| compound | space group | system | method | result |
|---|---|---|---|---|
| tetragonal RbCuS | I4/mmm, no. 139 | started as I-4m2 | DFT-r2SCAN | static dielectric constant 5.8 |
| monoclinic InGaAlVAs4 | Pm, no. 6 | +2.4% uniaxial strain along [100] | r²SCAN0 | maximum local spin moment 2.019 Bohr magnetons; total energy per atom referenced to zero strain 3.989 meV/atom; uniaxial normal stress (compression negative) 2.215 GPa |